Computed values

When CsAcSeTe (R3m) is calculated with DFT (PBEsol), the lowest Γ-point phonon frequency excluding acoustic modes (imaginary reported as negative) is 48.18 1/cm, the orientationally averaged electronic relative permittivity ε$_{r}$,∞ is 5.547, the long-wavelength index of refraction (isotropic average) is 2.355 and the Δn (n$_{e}$ − n$_{o}$) is -0.255.

We ran vdW-DF3-opt1 on MgMoN2 (P63/mmc) (+4.5% biaxial strain in the (10-10) plane) (remark: without LO-TO splitting) and found that its highest-frequency Γ mode without LO–TO splitting is 718 1/cm.

When AuAlSeS (Pma2, No. 28) is calculated with optB88-vdW, the electron effective mass is 0.49 m_0.

We ran DFT (r2SCAN) on Ti$_{3}$C$_{2}$Ge MAX phase (ε$_{biax}$ = -0.8% in the (0001) plane) and found that its density of states within about 0.4 eV of the Fermi energy is 0.308 states/eV per atom, its strain energy is 2.131 meV atom⁻¹ and its direction-averaged in-plane stress σ$_{ip}$ (positive for tension) is -3.456 GPa.